DFT results

BaFe2GeSe6 (P1); r²SCAN; net spin moment: 0.00 μB per atom
tetragonal indium(II) telluride, (110) surface; r2SCAN+rVV10; ionization potential (IP): 4.23 eV
ThVN3 (R3c); r²SCAN; modulus of rigidity: 66 GPa; modulus of elasticity in tension: 175 GPa
Ba1 Cu1 O3 Y1 (P21/m, monoclinic); r²SCAN; enthalpy of formation: -2.61 eV/atom
As2 Ge3 Se6 (R-3m, rhombohedral), (0001) surface; r2SCAN+D4; ionization potential (IP): 5.01 eV
Ba1 Cu3 P1 Se5 (P1, triclinic); r²SCAN; enthalpy of formation: -0.65 eV/atom
Cu2 Pd1 Sb2 (C2/m, monoclinic); r2SCAN+rVV10; enthalpy of formation: -0.18 eV/atom
O6 Rh1 W1 Y1 (P-1, triclinic); r²SCAN; average volume per atom: 12.2 Å3/atom